Computed values

Ga2AlSb3 (space group P3m1, no. 156); LDA; volume: 28.1 Å³/atom
Sn2Ge3SeTe4 (space group Imm2, no. 44); HISS; theoretical band gap: 0.27 eV
BeHgS2 (space group Pmc21); r2SCAN (remark: without LO-TO splitting); highest zone-center phonon frequency: 569 cm-1
BaCu2Al3 (space group P6/mmm, no. 191); SCAN; theoretical band gap: 0.00 eV
Y2Pt3NiAl2 (space group P3m1, no. 156); r2SCAN; lattice constant a: 4.272 Å; lattice constant c: 9.187 Å; density: 10.01 g/cm³; mean distance to the nearest neighbour: 2.650 Å
Cd4Hg2S4TeSe (space group P1, no. 1), under biaxial strain of +1.5% in the (001) plane; Stillinger-Weber (force field) (remark: without LO-TO splitting); highest zone-center phonon frequency: 355 cm-1
Ga5As4Sb (space group I-4m2, no. 119); HSE12; theoretical band gap: 1.30 eV
Ba4O3 (space group P-43m); r2SCAN; formation energy: -2.31 eV/atom
W5Mo3 (space group Pm, no. 6); EAM (force field); shear modulus (Hill average): 128.3 GPa; Young's modulus (Hill average): 333.5 GPa; Poisson's ratio (Hill average): 0.299; longitudinal speed of sound in a polycrystal: 5.446 km/s; transverse speed of sound in a polycrystal: 2.915 km/s; elastic Debye temperature: 380.1 K
BaCN2 (barium cyanamide) (space group R-3m, no. 166); PBEsol; elastic constant C33: 95.01 GPa; elastic constant C44: 2.49 GPa; Poisson's ratio (Hill average): 0.419
In3YSb2S6 (space group Cm, no. 8); rMS-RPBEl; theoretical band gap: 1.27 eV
Sb2GaP3 (space group R3, no. 146), in the unit cell of In2GaP3; SCAN; density of states within about 0.4 eV of the Fermi level: 0.410 states/eV per atom